DFT results

## CoCu₄Li₃Na₃F₂₁ (space group P1)
r2SCAN+U results
volume per atom: 13 Å^3/atom

## Si₂N₃H (space group P6₃/m)
DD-RSH-CAM results
theoretical electronic band gap: 5.4 eV

## InSb (space group Pnnm)
r2SCAN+rVV10 results
enthalpy of formation: -0.1 eV per atom
expt.: InSb (F-43m): formation enthalpy -30.5 kJ/mol (298.15 K)

## RhSCl (space group F-43m)
HSE06 results
theoretical direct gap E_g^dir: 2.23 eV

## Mo₃Dy₂Si₄ (space group P2₁/c)
r2SCAN results
volume per atom: 17 Å^3/atom

## LaBiO2 (space group P-1)
r2SCAN+rVV10 results
density: 7.43 g/cm3
decomposition energy (negative if stable): 136 meV/atom
atomization energy per atom: 5.62 eV per atom

## Ca38Mn7Bi15N15 (space group P4/mmm)
r2SCAN+rVV10 results
volume per atom: 22 Å^3/atom

## Cs₂Se (space group Fm-3m)
HSE06 results
theoretical electronic band gap: 2.6 eV

## Co4PdS5 (space group I-4), double counting: fixed, bands: pbesol, kelvin: 600
PBEsol+DMFT at 600 K with a fixed double counting results
proportion of states on the magnetic ions at the poorer edge of the DMFT band gap, defined as 0 if the gap is absent or set by a broad band: 0.00 %

## InZn₂N (space group P2₁/m)
r2SCAN results
magnetic moment: 0.0 Bohr magnetons per atom

## PdSiS₃ (space group C2/m), start: r²SCAN
G₀W₀@r2SCAN results
G0W0-corrected r2SCAN minimum direct band gap: 2.59 eV
ΔE_g (direct minus fundamental, G0W0 from r²SCAN): 0.29 eV

## Cs₂SbBrCl₅ (space group I4₁/amd)
HSEsol results
volume per atom: 32 Å^3/atom

## MnPdGe2 (space group Pmn21)
r2SCAN results
enthalpy of formation: -0.3 eV per atom

## BiPO₄ (space group Cmcm)
r2SCAN results
G: 34 GPa
E-modulus: 86 GPa

## Fe₂CuTlSe₂S₂ (space group Pm)
r2SCAN results
magnetic moment: 0.0 Bohr magnetons per atom

## Ta₇Ge₄ (space group C2/m)
r2SCAN results
magnetic moment: 0.0 Bohr magnetons per atom

## Bi2Mg2O5 (space group Cmce), no spin
r2SCAN+U+rVV10 results
volume per atom: 14 Å^3/atom

## AuGeN (space group C2/m)
r2SCAN results
volume per atom: 15 Å^3/atom

## MgB₂O₄ (space group P2₁/c)
r2SCAN results
G: 108 GPa
E-modulus: 265 GPa

## Fe₂PbTeO₆ (space group Cmc2₁)
r2SCAN+U results
density: 6.72 g/cm3
decomposition energy (negative if stable): 45 meV/atom

## ZnTiN2 (space group P3m1)
r2SCAN results
magnetic moment: 0.0 Bohr magnetons per atom

## AlPt₄Hf (space group Amm2)
r2SCAN results
volume per atom: 16 Å^3/atom

## Co₄VH₅ (space group I4/m)
r2SCAN results
bulk modulus B_0: 201 GPa

## CrMnOF₂ (space group P-1)
r2SCAN+U results
largest atom-resolved magnetic moment: 4.13 Bohr magnetons
magnetization: 0.00 T
energy gain of the FM state over the most stable alternative spin configuration: -91 meV per magnetic atom